Task: estimate the HSE06 result for ZrAgInAl [Pmmm].
Answer: E_form -0.33 eV per atom

Task: estimate the HSE06 result for BaNiSi2 [R3m, #160].
Answer: density of states within about 0.2 eV of the Fermi energy 0.306 states/eV per atom and average Fermi velocity 4.423 10⁵ m/s

Task: estimate the PET-MAD-S 1.6 (machine-learned potential) result for Sr2Mg2SiGe [P4mm, #99].
Answer: stiffness matrix element C44 35.14 GPa, Poisson's ratio from the Hill-averaged bulk and shear moduli 0.191, longitudinal sound speed in the polycrystalline material 5.072 km s⁻¹, isotropic aggregate V_S 3.134 km s⁻¹ and Θ_D (elastic) 348.1 K

Task: estimate the PBEsol result for PdMn7 [Fm-3m].
Answer: lowest zone-center optical phonon frequency (negative if imaginary) 134.8 cm^-1